* zinc-blende GaAs, Pt<sub>i</sub>, total magnetization (μB): 1 for q = +1, 0 for q = 0: DFT-r2SCAN (remark: this method missed its lab check) charge-state transition level (0/1+) referenced to the VBM 0.11 eV, charge-state transition level (0/1+) under the CBM 0.85 eV
* ferroelectric LiTaO<sub>3</sub> (R3c), Rh<sub>Li</sub>: DFT-HSE06 (remark: less sure for a partly filled d or f shell; an unsure finite-size correction; the carriers may be the host's own; a charge may not be stable; the host's gap is unsure) charge-state transition level (4+/5+) referenced to the VBM 0.61 eV, charge-state transition level (4+/5+) under the CBM 4.82 eV
* β-Si<sub>3</sub>N<sub>4</sub> (P6<sub>3</sub>/m), O<sub>i</sub>–Hf<sub>Si</sub>, total magnetization (μB): 0 for q = 0, 1 for q = -1: DFT-r2SCAN (remark: one charge is never the lowest (negative U); this method missed its lab check) charge-state transition level (1−/0) referenced to the VBM 1.79 eV, charge-state transition level (1−/0) under the CBM 3.19 eV
* wurtzite AlN (P6<sub>3</sub>mc), Zn<sub>Al</sub>–Y<sub>Al</sub>, global-minimum configuration found for each charge state: DFT-HSE06 (remark: its two charges lie on unlike sites or axes; not checked against measurements) charge-state transition level (1−/0) referenced to the VBM 1.06 eV, pressure coefficient of ε(0/-1) − E<sub>V</sub> 6 meV/GPa, pressure dependence of the (0/-1) level depth below E<sub>C</sub>, d(E<sub>C</sub> − E<sub>T</sub>)/dP 38 meV/GPa
* cristobalite-like GeSe<sub>2</sub> (I-42d), Bi<sub>Se</sub>: DD-RSH-CAM (remark: spin-orbit coupling matters here, and is left out; a charge may not be stable; this method missed its lab check) charge-state transition level (1+/3+) referenced to the VBM 0.22 eV, charge-state transition level (1+/3+) under the CBM 2.63 eV
* 4H-SiC, Sc<sub>Si</sub>–O<sub>C</sub>, C_h–Si_k site pair, total magnetization 0 μ_B (q = +1) and 1 μ_B (q = 0): HISS (remark: this method missed its lab check) charge-state transition level (0/1+) referenced to the VBM 2.78 eV, charge-state transition level (0/1+) under the CBM 0.90 eV
* orthorhombic Sb2Se3 (Pnma), Cd on Sb's site, on the 4c site with 6 Se neighbours at a mean 2.95 Å: DFT-HSE06 (remark: not checked against measurements) charge-state transition level (1−/1+) referenced to the VBM 0.36 eV, charge-state transition level (1−/1+) under the CBM 1.08 eV
* zinc-blende ZnTe, Mo<sub>Zn</sub>: DFT-HSE06 (remark: spin-orbit coupling matters here, and is left out; less sure for a partly filled d or f shell; a charge may not be stable) charge-state transition level (1+/2+) referenced to the VBM 0.22 eV, charge-state transition level (1+/2+) under the CBM 2.10 eV
* ordered In<sub>0.125</sub>Al<sub>0.875</sub>N (Cm), P<sub>Al</sub>, ordered compound, not a random alloy, Wyckoff site 2a, 4 × N at d<sub>avg</sub> = 1.91 Å: r²SCAN with HSE06 band edges (remark: a charge may not be stable; the host's gap may be too narrow) charge-state transition level (2−/0) referenced to the VBM 4.32 eV, charge-state transition level (2−/0) under the CBM 0.21 eV
* InGaZnO<sub>4</sub> (P2/m), Sn<sub>In</sub>–Li<sub>Zn</sub>, cations ordered, In site, first shell of 6 O with mean distance 2.19 Å, m<sub>tot</sub> = 1 μB at q = +1 and 0 μB at q = 0, metastable (not lowest-energy) state at q = +1: HISS (remark: the pair isn't bound at some charges; this method missed its lab check) charge-state transition level (0/1+) referenced to the VBM 0.74 eV, charge-state transition level (0/1+) under the CBM 3.30 eV
* wurtzite CdS, K<sub>Cd</sub>: r²SCAN+rVV10 with HSE06 band edges + a polaron self-interaction correction (remark: a charge may not be stable; this method missed its lab check) charge-state transition level (1−/0) referenced to the VBM 0.65 eV, charge-state transition level (1−/0) under the CBM 1.58 eV
* zinc-blende ZnSe (F-43m), In on Zn's site next to a vacancy of Se, in its lowest form at each charge: DFT-HSE06 (remark: not checked against measurements) charge-state transition level (1−/1+) referenced to the VBM 2.11 eV, pressure coefficient of ε(+1/-1) − E<sub>V</sub> -67 meV/GPa, pressure dependence of the (+1/-1) level depth below E<sub>C</sub>, d(E<sub>C</sub> − E<sub>T</sub>)/dP 139 meV/GPa
* sapphire (Al<sub>2</sub>O<sub>3</sub>), Hf<sub>Al</sub>–Ca<sub>Al</sub>, global-minimum configuration found for each charge state: DD-r²SCAN (remark: not checked against measurements) charge-state transition level (1−/0) referenced to the VBM 8.25 eV, pressure coefficient of ε(0/-1) − E<sub>V</sub> 14 meV/GPa, pressure dependence of the (0/-1) level depth below E<sub>C</sub>, d(E<sub>C</sub> − E<sub>T</sub>)/dP 36 meV/GPa
* interstitial Ta in amorphous Si<sub>3</sub>N<sub>4</sub>, ground-state site in each structural model, averaged over models: PBEsol on r²SCAN geometries (remark: not checked against measurements; a learned potential made the glass; the guest binds to a flaw of the glass in some cells; this method may prefer other sites; inside a band) charge-state transition level (3+/4+) referenced to the VBM -0.40 eV
* Pt adsorbed on free-standing single-layer GaS: DFT-HSE06 (remark: an unsure charge correction; such values missed their lab check) charge-state transition level (2−/1−) referenced to the VBM 3.41 eV, charge-state transition level (2−/1−) under the CBM -0.17 eV, vacuum-referenced (-1/-2) charge transition level -3.37 eV
* wurtzite GaN (P6<sub>3</sub>mc), F<sub>N</sub>–As<sub>N</sub>, net spin moment: 0 μB for charge +2, 1 μB for charge +1, metastable defect configuration for charge +2: DFT-HSE06 (remark: one charge is never the lowest (negative U)) charge-state transition level (1+/2+) referenced to the VBM 2.44 eV, charge-state transition level (1+/2+) under the CBM 0.78 eV
* alpha-quartz SiO2 (P3221), Ge on Si's site next to a vacancy of O, net spin 0 μB at charge 0 and 1 μB at charge -1: DFT-HSE06 (remark: the same atoms are lower as another defect) charge-state transition level (1−/0) referenced to the VBM 6.92 eV, charge-state transition level (1−/0) under the CBM 0.90 eV
* free-standing monolayer phosphorene with an Cr adatom: rev-vdW-DF2 (remark: depends on the cell's size; the same atoms are lower as another defect; such values missed their lab check) charge-state transition level (1−/0) referenced to the VBM 0.96 eV, charge-state transition level (1−/0) under the CBM -0.18 eV, vacuum-referenced (0/-1) charge transition level -4.20 eV
* F at the Se site of monolayer GeSe in its puckered, phosphorene-type phase (free-standing): dielectric-dependent range-separated hybrid r²SCAN (remark: the same atoms are lower as another defect; such values missed their lab check) charge-state transition level (1−/0) referenced to the VBM 1.25 eV, charge-state transition level (1−/0) under the CBM 1.41 eV, vacuum-referenced (0/-1) charge transition level -4.27 eV
* Si<sub>2</sub>CN<sub>4</sub> (Aea2), Sb<sub>C</sub>: DFT-HSE06 (remark: a charge may not be stable; the carriers may be the host's own; the host's gap may be too narrow; this method missed its lab check) charge-state transition level (2−/1−) referenced to the VBM 4.97 eV, charge-state transition level (2−/1−) under the CBM 0.81 eV, charge-state transition level (3−/2−) referenced to the VBM 4.98 eV, charge-state transition level (3−/2−) under the CBM 0.80 eV
* rutile SnO<sub>2</sub>, V<sub>O</sub>–Zn<sub>Sn</sub>, global-minimum configuration found for each charge state: HSEsol (remark: not checked against measurements) charge-state transition level (0/1+) referenced to the VBM 0.60 eV, pressure coefficient of ε(+1/0) − E<sub>V</sub> -6 meV/GPa, pressure dependence of the (+1/0) level depth below E<sub>C</sub>, d(E<sub>C</sub> − E<sub>T</sub>)/dP 59 meV/GPa
* rhombohedral perovskite LaAlO<sub>3</sub>, B<sub>O</sub>: DD-RSH-CAM (remark: r2SCAN misplaces the host's 4f levels; the host's gap may be too wide) charge-state transition level (2+/3+) referenced to the VBM 4.37 eV, charge-state transition level (2+/3+) under the CBM 2.05 eV, charge-state transition level (1−/2+) referenced to the VBM 4.53 eV, charge-state transition level (1−/2+) under the CBM 1.89 eV, charge-state transition level (2−/1−) referenced to the VBM 5.10 eV, charge-state transition level (2−/1−) under the CBM 1.32 eV
* ordered Ga<sub>0.25</sub>Al<sub>0.75</sub>P (P-43m), Rh<sub>Ga</sub>, atomically ordered alloy: DD-RSH-CAM (remark: less sure for a partly filled d or f shell; a charge may not be stable) charge-state transition level (1+/2+) referenced to the VBM 0.20 eV, charge-state transition level (1+/2+) under the CBM 2.27 eV, charge-state transition level (2−/1−) referenced to the VBM 2.45 eV, charge-state transition level (2−/1−) under the CBM 0.01 eV
* cubic GaSb, Cr<sub>Ga</sub>, global-minimum configuration found for each charge state: DD-r²SCAN (remark: not checked against measurements) charge-state transition level (1−/0) referenced to the VBM 0.30 eV, pressure coefficient of ε(0/-1) − E<sub>V</sub> 5 meV/GPa, pressure dependence of the (0/-1) level depth below E<sub>C</sub>, d(E<sub>C</sub> − E<sub>T</sub>)/dP 139 meV/GPa